Computed values

- V3Ga2O8 [C2/c]: r2SCAN+U C44 70.6 GPa, C55 89.1 GPa, C66 55.1 GPa, C15 -0.8 GPa, C25 -3.2 GPa, C35 -0.5 GPa